Task: estimate the r2SCAN meta-GGA result for monoclinic Tl2TcF7 in C2/c.
Answer: net spin moment 0.0 μB per atom

Task: estimate the r²SCAN+U result for orthorhombic yttrium chromite in Pnma.
Answer: net spin moment 0.0 μB per atom

Q: What does r2SCAN meta-GGA give for orthorhombic Cr3Ni2Rh3 in Immm?
A: The net spin moment is 0.0 μB per atom.

Task: estimate the r²SCAN+rVV10 result for cubic Rb2NaCeAt6 in Fm-3m.
Answer: net spin moment 0.1 μB per atom